Calculated properties

| formula | symmetry | system | functional | result |
|---|---|---|---|---|
| tetragonal V2CoGa | P4/mmm | - | DFT-LDA | DOS within ~0.4 eV of E_F 1.133 states/eV per atom |
| monoclinic ordered KI1.5Br0.5 | C2/m | - | DFT (PBEsol) | average Br nearest-neighbor distance 2.728 Å; average I nearest-neighbor distance 3.016 Å |
| tetragonal LiCuAg2ZrSe4 | P-42m | - | HSE06 hybrid DFT | atomic volume 25.1 Å³/atom |
| triclinic Hg3Zn4Te7 | P1 | In replacing Zn (InZn) (site 2 of 4), 1 of 8 replaced | r²SCAN+D3(BJ)-ATM | calculated widest DOS gap near the Fermi level E_F 0.453 eV; calculated E_gap (HOMO-LUMO) 0.000 eV |